Simulation summary

Ge3Sn3N8 (space group R-3m, no. 166), (11-20) in-plane biaxial strain of +2% by DFT (PBEsol) → out-of-plane strain ε⊥ for the (11-20) orientation -0.929 %
ZrCo2Si6 (space group P-3m1, no. 164), (11-20) in-plane biaxial strain of +2% by DFT (PBE) → out-of-plane strain ε⊥ for the (11-20) orientation -1.791 %
AlGaO3 (space group R3m, no. 160), (11-20) in-plane biaxial strain of +0.8% by DFT (PBEsol) → out-of-plane strain ε⊥ for the (11-20) orientation -0.672 %
ZnScInO4 (space group R3m, no. 160), (11-20) in-plane biaxial strain of +1.6% by DFT (PBEsol) → out-of-plane strain ε⊥ for the (11-20) orientation -1.540 %
α-gallium mononitride, (11-20) in-plane biaxial strain of -1.5% by DFT (PBEsol) (remark: doubtful) → out-of-plane strain ε⊥ for the (11-20) orientation 1.037 %
Zn2HgCdSe4 (space group P3m1, no. 156), (11-20) in-plane biaxial strain of +2% by DFT (PBE) → out-of-plane strain ε⊥ for the (11-20) orientation -1.789 %
K2PtC2 (space group P-3m1), +3% biaxial strain in the (11-20) plane by DFT (PBEsol) → out-of-plane strain ε⊥ for the (11-20) orientation -2.120 %
Zn3Cd3Mg2O8 (space group P3m1, no. 156), (11-20) in-plane biaxial strain of +1.2% by DFT (PBEsol) → out-of-plane strain ε⊥ for the (11-20) orientation -1.423 %